Calculated properties

We ran DFT-HSE06 on InTlBa2Sb2 in Cm (remark: doubtful: it includes the strain energy of another functional's geometry) and found that its ΔH_mix relative to BaTlSb (P63mc) and BaInSb (P63mc) is 1.179 meV/atom.